Simulation summary

Within GGA-PBEsol, Na₄Ca₄As₃P (P4̄3m) (remark: doubtful) is found to have a hole effective mass (harmonic mean over directions) of 2.811 m₀. Within GGA-PBEsol, BiGaSeO₆ (P312) is found to have a hole effective mass (harmonic mean over directions) of 0.582 m₀, a polycrystalline shear modulus in the Voigt-Reuss-Hill approximation of 67.76 GPa, a modulus of elasticity (Hill average) of 176.9 GPa, a single-crystal elastic constant C11 of 278.3 GPa and a single-crystal elastic constant C12 of 132.4 GPa.